DFT results

B2CaNbO6 in #148, neutral B vacancy (V_B), 40-atom supercell, elemental reference states by DFT (PBEsol) → formation energy -0.56 eV
CSSc2 in #194, As incorporated on the S sublattice (As_S), 1-in-8 replacement by r2SCAN meta-GGA → substitution energy 2.89 eV
Au2CaSi2 in #139 by HSE12+SOC → density of states within about 0.2 eV of the Fermi level 0.211 states/eV per atom
H2PdRb2 in #139 by HSE06 hybrid DFT → bulk modulus 15 GPa
A15 Mo3Si, Au incorporated on the Mo sublattice (Au_Mo), 1-in-24 replacement by r²SCAN+SOC → density of states within about 0.4 eV of the Fermi level 0.507 states/eV per atom
Ba2CaO6W in #225, (110)-oriented surface, film 8.9 angstroms in thickness by DFT (PBEsol) → surface energy 1.00 J/m2
NiAs-type AlP in P63/mmc, Mg substituting for Al, 1 in 18 by r2SCAN meta-GGA → density of states within about 0.4 eV of the Fermi level 0.220 states/eV per atom
Ti3TaCo4Si4 in Pmm2 by HISS → theoretical band gap 0.00 eV
PtRu2Si6Zr6 in #71 by PET-OMAD-S (machine-learned potential) → shear modulus (Hill average) 89.24 GPa, Young's modulus (Hill average) 224.9 GPa, highest zone-centre vibration of the computed cell 436.3 cm⁻¹, energy of mixing from Zr2RuSi2 and Zr2PtSi2 in the Immm structure -2.661 meV/atom, Poisson's ratio (Hill average) 0.260, longitudinal speed of sound in a polycrystal 6.069 km/s
YBiO4 in P2/c, (001) surface, 8.2 Å film by HSE06 hybrid DFT → theoretical band gap 2.86 eV
VW8 in #139, (110)-oriented surface, film 13.3 angstroms in thickness by HSEsol (remark: doubtful) → density of states within about 0.2 eV of the Fermi level 0.483 states/eV per atom
Si3Yb5 in #193, (10-11)-oriented surface, film 11.9 angstroms in thickness by HSE06 hybrid DFT → theoretical band gap 0.00 eV